Calculated properties

Q: What does HSE06 give for AlGaMgSe2TeS (P1)?
A: The Debye temperature (elastic) is 250.3 K.

Task: estimate the r2SCAN result for Sn substituting for Si (site 6 of 7) in Si7C3Ge4 (P1) (1 in 14).
Answer: unit-cell edge length a 3.574 Å, cell length b 6.209 Å, unit cell dimension c 10.81 Å, ⟨d⟩ from the doped site to its 3 NNs 2.271 Å and atomic volume change ΔΩ/Ω_0 2.902 %

Q: What does PBEsol give for a Cd_Tl center in a sheet of TlCaI3 (substitution level 1/6) (remark: doubtful)?
A: The EA is 4.02 eV.

Task: estimate the rVV10 result for a 2D form of PbIn2F4 (I4/mmm) (N = 4 layers).
Answer: ionization potential 5.01 eV

Task: estimate the optB88-vdW result for a Mg_Cu center in TaCuSrS4 (P21/m) (substitution level 1/4) (remark: doubtful: it includes the strain energy of another functional's geometry).
Answer: substitution energy E_sub -0.53 eV

Q: What does MACE-MPA-0 (machine-learned potential) give for FeV4S4 (I4/m)?
A: The ΔH_f is -0.78 eV per atom.

Q: What does MACE-MPA-0 (machine-learned potential) give for Pt2La3Ge4 (C2/m)?
A: The ΔH_f is -1.02 eV per atom.

Task: estimate the MACE-MPA-0 (machine-learned potential) result for ZrCa2O4 (Pbam).
Answer: bulk modulus K 121 GPa

Task: estimate the r²SCAN+rVV10 result for Ti substituting for Nb (next to 2 Nb, 4 Ni and 6 Rh) in NbRhNi (Amm2) (12.5% Ti).
Answer: average DOS within approximately ±0.4 eV of the Fermi level 0.654 states/eV per atom

Task: estimate the DD-r²SCANH result for a neutral Se_S center (site 3 of 3) in Zn6S5Se (C2) (36 atoms per supercell).
Answer: calculated largest eigenvalue gap in the neighborhood of the Fermi level 3.530 eV and calculated E_gap (HOMO-LUMO) 3.530 eV

Q: What does BEEF-vdW give for Bi3Te2Se2 (C2/m)?
A: The average DOS within approximately ±0.2 eV of the Fermi level is 0.380 states/eV per atom.

Task: estimate the PBEsol result for Ti2CoS4(1 0 0) (C2/m) (thickness t = 5.5 Å).
Answer: calculated VBM–CBM gap 0.00 eV

Task: estimate the SOGGA result for a neutral V_Al center (site 2 of 3) in AlCu2Ti (P4mm) (48 atoms per supercell).
Answer: average DOS within approximately ±0.4 eV of the Fermi level 0.484 states/eV per atom

Q: What does r2SCAN give for a Cl_O center (3-fold site) in vanadium(V) oxide (C2/m) (substitution level 1/20)?
A: The net spin magnetic moment per cell is 1 μ_B and the maximum atom-resolved spin moment is 0.472 μ_B.

Q: What does PBEsol give for a Sb_Ge center in Rh3La2Ge (P63/mmc) (substitution level 1/6)?
A: The average DOS within approximately ±0.4 eV of the Fermi level is 0.667 states/eV per atom.

Q: What does r2SCAN give for Al2Ti(1 0 0) (Pmmn) (thickness t = 7.7 Å)?
A: The E_surf is 1.54 J m-2.

Task: estimate the r2SCAN result for Fe substituting for V in VMoRu (P4/nmm) (1 in 8).
Answer: substitution energy E_sub 1.13 eV

Task: estimate the PBEsol result for CoNaF3(1 0 0) (Pnma) (thickness t = 5.6 Å) (remark: not the ground state).
Answer: E_surf 0.48 J m-2

Task: estimate the optPBE-vdW result for CuPt3(11-20) (R-3m) (thickness t = 4.1 Å) (remark: doubtful: it includes the strain energy of another functional's geometry).
Answer: E_surf 2.05 J m-2

Q: What does PBEsol give for the (0 0 1) facet of Hägg carbide (Fe5C2) (thickness t = 4.9 Å)?
A: The mean NN distance is 1.949 Å, the separation of the film's two opposite outermost atomic planes is 3.915 Å and the minimum nearest-neighbour distance is 1.912 Å.

Experimentally, Ru3Nb (phase not stated) has a band gap of 0 eV (a metal, no gap).
Task: estimate the HSE03 result for Ru3Nb (I4/mmm).
Answer: calculated VBM–CBM gap 0.00 eV

Experimentally, Zn2SiO4 (willemite, R-3) has a band gap of 5.4 eV.
Task: estimate the BEEF-vdW result for zinc silicate-V (Imma).
Answer: calculated largest eigenvalue gap in the neighborhood of the Fermi level 2.521 eV and calculated E_gap (HOMO-LUMO) 2.521 eV

Q: What does BEEF-vdW give for a neutral V_Pt center (site 2 of 3) in CuPt4Ca2Ge3 (P-4m2) (30-atom cell, μ_i = μ_i(pure element)) (remark: doubtful: it includes the strain energy of another functional's geometry)?
A: The E_form is 0.75 eV.

Q: What does r2SCAN give for a Ge_C center in ZrHfCS (P-6m2) (substitution level 1/8)?
A: The average DOS within approximately ±0.4 eV of the Fermi level is 0.231 states/eV per atom.